h-boron nitride, C-on-B substitution neighboring a Be-on-B substitution, at the measured lattice, charge -1, spin 1/2, about Cs symmetry, nucleus: B with 3 N at 1.40 to 1.48 Å, 2.54 Å from the atom with the most spin by r²SCAN on HSE06 geometries -> e²qQ/h for ¹¹B 3.38 MHz, spin-up minus spin-down electron count in the atom's Voronoi cell 0.042 electrons